1. YAu₅Al₂ in No. 139: DFT (r2SCAN) formation energy per atom -0.51 eV atom⁻¹
2. ZrSn₂S₆ in No. 164: DFT (LDA) hole eff. mass (directional harmonic avg.) 0.892 m0
3. In₆N₅As in No. 157, under uniaxial strain of -0.8% in the [11-20] direction: DFT-PBEsol calculated E_g 0.00 eV
4. Li₂MnCl₄ in No. 121, ↑↑↓: PBEsol+U largest local magnetic moment (spin contribution) 4.266 μ_B, ΔE vs. the calculation with initially parallel spins -0.363 meV per Mn atom
5. rhombohedral Se in R-3, at 1.5 GPa: r²SCAN+D3(BJ) (remark: doubtful: two programs disagree under rev-vdW-DF2) calculated E_g 1.34 eV [expt.: Se (rhombohedral (Se6 rings), R-3) at ambient pressure: band gap 1.9 eV]
6. Cs₂TlRhCl₆ in No. 225: PET-OMAD-S+D3(BJ) (machine-learned potential) bulk modulus B_0 28 GPa
7. Sr₂CdBi₂ in No. 36, same cell size and shape as Sr₂MgBi₂: TASK calculated E_g 0.91 eV
8. LiBSe₂ in No. 122, -1.5% strain along [001], no Poisson relaxation: DFT (LDA) electron effective mass m* 0.38 m0
9. Ni₅GaP in No. 123, (100)-plane biaxial strain: -1%: DFT (r2SCAN) c-axis length 6.098 Å, D_calc 8.398 g/cc, mean nearest-neighbour distance 2.287 Å, shortest Ni–neighbor distance in the first coordination shell 2.195 Å, maximum first-shell bond length around nickel 2.528 Å, out-of-plane strain ε_⊥ for the (100) orientation 0.963 %
10. C₄H₁₂Cl₂PtS₂ in No. 14, at p = 1.5 GPa: r²SCAN+D3(BJ) (remark: doubtful) electron effective mass m* 1.60 m0
11. scheelite-type LuVO4 in I41/a, +3% uniaxial strain along [110], other dimensions held: LDA+U calculated E_g 2.78 eV [expt.: unstrained LuVO4 (I41/amd): band gap 3.8 eV (single crystal)]
12. Zn₂SiSe₄ in No. 227: PET-OMat-S (machine-learned potential) v_L (polycrystal) 4.196 km/s, aggregate shear-wave velocity V_S 2.077 km/s, elastic-constant Debye temperature T_D 248.4 K